| compound | symmetry | method | result |
|---|---|---|---|
| VTaS5 | Pm | PBE | volume per atom 22.2 Å³ per atom |
| SnHfS4 | P3m1 | LDA | calculated electronic band gap 1.01 eV |